{"compound": "MgTiV(PO₄)₃", "space_group": "Cc", "method": "hybrid DFT (HSE06)", "calculated minimum vertical gap between the valence and conduction bands [eV]": 2.62}